Computed values

amorphous SiO2 with 4.1 OH/nm², band of the bend of OH bonded to Si (mixed with the motion of the slab's own bonds; the 3rd highest in wavenumber of 3 such; one mode per cell) at the reacting site after the step O-H* + O-MoCl4* → (O)2MoCl3* + HCl (earlier: MoCl5 binds at O-H and loses Cl as HCl), lateral cell size 1.5 nm²
functional: r²SCAN+rVV10
remark: one small patch, and a learned potential made the glass; the product may have lower forms
participation of the named motion in the band: 66 %